Simulation summary

Calculations on C<sub>17</sub>H<sub>11</sub>NO (P-1) with r2SCAN+rVV10 yield an average Bader charge of C of 0.10 e, an average Bader charge of H of 0.06 e, an average Bader charge of O of -1.15 e and an average Bader charge of N of -1.28 e.
With r2SCAN, we obtain for TlNi2S3 (P-3m1) an average Bader charge of Tl of 0.58 e, an average Bader charge of Ni of 0.58 e and an average Bader charge of S of -0.58 e.
With r2SCAN, we obtain for N<sub>2</sub>H<sub>9</sub>InP<sub>2</sub>O<sub>8</sub> (Fdd2) an average Bader charge of N of -1.21 e, an average Bader charge of H of 0.52 e, an average Bader charge of In of 2.15 e, an average Bader charge of P of 3.88 e and an average Bader charge of O of -1.53 e.
Calculations on C<sub>16</sub>H<sub>20</sub>CoO<sub>10</sub> (P-1) with r2SCAN+rVV10 yield an average Bader charge of Co of 1.44 e, an average Bader charge of H of 0.29 e, an average Bader charge of C of 0.33 e and an average Bader charge of O of -1.24 e.